First-principles data

aqueous conversion of [Cd(C3H4N2)(OH)(H2O)4]⁺ (octahedral, singlet, ligand bound by 1 ring N, protonated at ring N) to [Cd(C3H4N2)(OH)(H2O)2]⁺ (tetrahedral, singlet, ligand bound by 1 ring N, protonated at ring N), balanced by liquid water; ligand, in any protonation state: imidazole / PBE0-D3(BJ)/SMD//B3LYP-D4 with no outer waters (remark: not checked against measurements) / standard Gibbs energy difference (products − reactants) at 25 °C: -5.6 kJ mol⁻¹
C [Fd3̄m], Pd on a lattice site (Pd_C), charge state +1, 1 unpaired electron, free-carrier scattering neglected, defect concentration 1 × 10²⁰ cm⁻³ / PBEsol (partly with r2SCAN force constants) + T-matrix and Boltzmann transport (remark: the same calculation in r2SCAN missed its lab check on dopants that give free carriers; leaves out scattering by the defect's spin or reorientation; rough, as its spin state depends on the k-points) / average phonon-defect relaxation rate 1/τ at 4 THz, force-constant change only: 11 ns⁻¹ / average phonon-defect relaxation rate 1/τ at 6 THz, force-constant change only: 270 ns⁻¹ / average phonon-defect relaxation rate 1/τ at 8 THz, force-constant change only: 440 ns⁻¹ / average phonon-defect relaxation rate 1/τ at 12 THz, force-constant change only: 130 ns⁻¹ / average phonon-defect relaxation rate 1/τ at 16 THz, force-constant change only: 140 ns⁻¹ / average phonon-defect relaxation rate 1/τ at 24 THz, force-constant change only: 99 ns⁻¹
H-containing amorphous SiOCN (11 at.% H, simulated as Si₄₀O₄₀N₁₈C₁₀H₁₄), reaction Si-N + NH3 → Si-NH2 + H-N of one molecule with one Si-N bond, at one 1.75 Å bond picked for a low transition state and for a low product, with the attacked Si bonded to 2 O and 2 N, and the leaving N to 3 Si at angles of 125° and 126° to the bond / rev-vdW-DF2 on r2SCAN+rVV10 geometries (remark: the same calculation in r2SCAN+rVV10 missed its lab check on reaction energies; the glass is a bond-switching model) / energy of reaction from the separated gas molecule and glass, negative when energetically favored: -0.86 eV
the reactant complex of the gas-phase reaction HfCpCl3 + cyclo[NHSiH2NHSiH2] → Hf(cyclo[NSiH2NHSiH2])CpCl2 + HCl, singlet; second reactant: a molecular model of a silazane ring of two Si; surface modeled: silicon nitride / ωB97X-D3(BJ) / Hirshfeld charge of the first reactant fragment: -0.09 e
clean Cu(100), ordered monolayer of the phosphonic acid C8H19O3P (R-PO(OH)2 → RPO3* + H2, R = octyl), 5.26 molecules per square nanometre, with 2 in the computational cell / rev-vdW-DF2 (remark: this kind of calculation missed its lab check) / d_SAM (top uncoated-surface atom to top adsorbate atom, excl. H): 11.5 angstrom
BMe3 adsorbed on bare Si(100), with buckled dimers (p(2×2)), molecular adsorption, coverage 0.85 nm⁻² / HSE06-D3//r2SCAN+rVV10 (remark: the same calculation in r2SCAN+rVV10 missed its lab check; at best metastable, as a reacted form is lower in r2SCAN+rVV10) / adsorption energy E_ads (negative = exothermic): -0.68 eV
In₃Te₄ [R3̄m], DFT-r2SCAN optimised crystal structure / HSE06 (remark: without dispersion, so weakly bound layers or chains may lie too far apart) / average Fermi velocity: 9.14 ×10⁵ m/s
Al(CH₃)₃Cl* + TiCl₃* ⟶ Al(CH₃)₂Cl* + Ti(CH₃)Cl₃* step at the Al-terminated γ-TiAl (110) slab / harmonic transition-state theory on r2SCAN+rVV10//rev-vdW-DF2 (remark: the same calculation in rev-vdW-DF2 missed its lab check on barriers; the saddle is only one stage's, and another may be higher; DFT didn't follow the whole path; the slab's lower magnetic state isn't used) / lg(k_rev/s⁻¹) at 300 °C, site-normalised, unit coverages: 4.2
hydroxylated α-cristobalite SiO₂(101) (single silanols, 4.9 OH/nm²), O atom (in C4H10AlO4; bonded to C and Al; accepting an H bond from O) of the adsorbed product of the step O-AlMe(OiPr)* + O3 → O-Al(OiPr)(CH2-OOOH)* (earlier: AlMe2(OiPr) monomer binds at O-H and loses Me as CH4), coverage 0.61 × 10¹⁴ cm⁻² / r2SCAN+rVV10 (remark: the product may have lower forms) / d_O-C: 1.43 angstrom / d_O-Al: 1.73 angstrom / length of the hydrogen bond accepted from oxygen, measured between H and the acceptor: 1.60 angstrom / height relative to the topmost heavy atom of the surface before adsorption: 1.3 angstrom
wurtzite GaN [P63mc], interstitial B, in the lowest form on its migration path / HSE06 (remark: a rival form or path lies close; not checked against measurements) / P_min (q = +3, E_F at VBM), lowest principal value of the elastic dipole tensor P_ij (P > 0 for expansion): 15.0 eV / intermediate principal component of the defect elastic dipole in charge state +3, Fermi energy at the valence-band maximum, positive for a defect that expands the host: 16.9 eV / most positive principal value of the elastic dipole tensor for charge state +3, Fermi level pinned at the VBM (positive for an expansive defect): 16.9 eV
InGaZnO₄ in the amorphous phase, O atom (bonded to 1 In and 3 Zn at 1.87 to 2.18 Å), melt-quench model no. 4, without defects / r²SCAN (remark: such values missed their lab check; a learned potential made the glass; the sign means little, as η is near 1) / ¹⁷O NMR quadrupolar coupling parameter C_Q: -2.34 MHz / EFG asymmetry parameter η: 0.90
third intermediate in the aqueous cleavage of the Si-N bond of Si(NH2)2F-NHSiH3 (a cluster model of silicon nitride) by H3PO4, 3 further explicit waters, etchant at 1 mol/L, associative path; at this point: adduct / ωB97M-V/SMD//B3LYP-D4 / Wiberg bond order (WBO) of the silicon–nitrogen bond to the leaving group: 0.69 / IAO atomic charge at the Si centre: 1.81 e / IAO partial charge of the leaving nitrogen atom: -1.20 e